| formula | symmetry | case | theory | remark | result | measured |
|---|---|---|---|---|---|---|
| Mg4CoCu | P6222 | - | PBE | - | largest on-site spin moment 0.640 Bohr magnetons | - |
| Sr3CrMnO7 | Aea2 | - | r2SCAN | - | largest on-site spin moment 2.770 Bohr magnetons | - |
| NaFeO2 | C2/m | - | PBE | - | largest on-site spin moment 3.724 Bohr magnetons | NaFeO2 (β, Pna21): ordered moment = 4.2 μB (for Fe, 290 K) |
| BaMnAsBi | I-4m2 | on the lattice of BaMnSbBi | r2SCAN | - | largest on-site spin moment 4.155 Bohr magnetons | - |
| CaNi2B2O6 | I-42m | - | PBE+U | - | largest on-site spin moment 1.770 Bohr magnetons | - |
| MnZn4Se5 | R3m | - | PBEsol | - | largest on-site spin moment 4.262 Bohr magnetons | - |
| Na2LaNdO4 | I-4m2 | +3% uniaxial strain along [110] | PBEsol | doubtful: the cells may be in different spin or electronic states, so their differences needn't come from the stated change | largest on-site spin moment 2.799 Bohr magnetons; strain energy -8.919 meV per atom | - |
| Pb3NiNb2O9 | Cm | - | PBE+U | - | largest on-site spin moment 1.800 Bohr magnetons | - |
| La2TiGaO6 | P4/mmm | at 10 GPa | PBEsol | - | largest on-site spin moment 0.296 Bohr magnetons | - |
| HfVS2Se2 | - | freestanding sheet | HSE06 | - | largest on-site spin moment 1.569 Bohr magnetons | - |
| MgCo2Mn2O8 | Imm2 | - | PBE+U | - | largest on-site spin moment 3.200 Bohr magnetons | - |
| Fe4CoB2Si | I4/mcm | - | PBE | - | largest on-site spin moment 1.650 Bohr magnetons | - |
| Mn2HfCrO6 | Pmm2 | - | PBE+U | - | largest on-site spin moment 4.610 Bohr magnetons | - |
| TiVS2Se2 | - | sheet | PBEsol | doubtful | largest on-site spin moment 0.192 Bohr magnetons | - |
| CrNiSe2 | P-3m1 | - | HSEsol | - | largest on-site spin moment 3.222 Bohr magnetons | - |
| neodymium chromite | Pm-3m | - | PBEsol | - | largest on-site spin moment 3.005 Bohr magnetons | NdCrO3 (Pnma): ordered moment = 2.55 μB (for Cr, 4.2 K) |
| CsCrP2Te7 | C2 | - | PBE | - | largest on-site spin moment 2.848 Bohr magnetons | - |
| nickel oxide | R-3m | - | PBE+U | - | largest on-site spin moment 1.710 Bohr magnetons | ordered moment = 2 μB (rhombohedral, for Ni, neutron diffraction) |
| MnHI | P63/mmc | - | PBEsol | - | largest on-site spin moment 4.549 Bohr magnetons | - |
| Cd2MnZnTe4 | Cm | +3% uniaxial strain along [100] | PBEsol | - | largest on-site spin moment 4.214 Bohr magnetons; strain energy 4.430 meV per atom; axial stress under uniaxial loading (tensile positive) 1.545 GPa | - |
| Co10NiCu | P3m1 | - | PBE | - | largest on-site spin moment 1.766 Bohr magnetons | - |
| Fe3CoSb8O16 | C222 | - | r2SCAN | - | largest on-site spin moment 3.640 Bohr magnetons | - |
| iron metagermanate | C2/c | +1.5% biaxial strain in the (001) plane | HSE03 | - | largest on-site spin moment 3.451 Bohr magnetons | - |
| CrFeO3 | R3c | +2% biaxial strain in the (0001) plane | PBEsol | - | largest on-site spin moment 3.623 Bohr magnetons | - |
| Cr3Mn5O12 | R-3 | - | PBE+U | - | largest on-site spin moment 4.700 Bohr magnetons | - |
| SbVNbO6 | P-1 | - | PBE+U | - | largest on-site spin moment 1.040 Bohr magnetons | - |
| Tl2Ti3MnO9 | C2/m | - | r2SCAN | - | largest on-site spin moment 2.860 Bohr magnetons | - |
| CoZnO2 | P-4m2 | - | r2SCAN | - | largest on-site spin moment 2.315 Bohr magnetons | - |
| CuAgCr2Ti2S8 | Imm2 | +1% uniaxial strain along [100] | PBEsol | - | largest on-site spin moment 2.706 Bohr magnetons; strain energy 0.492 meV per atom; axial stress under uniaxial loading (tensile positive) 0.976 GPa | - |
| Ag4CrO4 | Cmcm | - | PBE+U | - | largest on-site spin moment 1.950 Bohr magnetons | - |
| Sr3FeWO7 | I4mm | +5.4% shear strain between [001] and [110] | PBE | - | largest on-site spin moment 3.307 Bohr magnetons; strain energy 6.450 meV per atom; τ 2.760 GPa | - |
| GdYBi2 | R-3m | - | PBE | - | largest on-site spin moment 6.764 Bohr magnetons | - |